r²SCAN+rVV10 run on ScSb3Se4Te2 in Cm, monoclinic, [010] axis strained uniaxially by -1% finished: conduction-band effective mass = 0.31 m_e